Compound & Space group & Functional & Remark & Bulk/shear modulus ratio & Compressional wave velocity [km s⁻¹] & Transverse wave speed c$_T$ [km s⁻¹] & Mean sound speed [km s⁻¹] & T$_{Debye}$ [K] & Theoretical minimum κ$_L$ [W/(m·K)] \\
\hline
Y-Cu-Zn compound YCu$_4$Zn & F$\bar{4}$3m & r²SCAN & metallic, and in good metals electrons carry most of the heat & 2.56 & 4.79 & 2.43 & 2.72 & 332 & 0.90 \\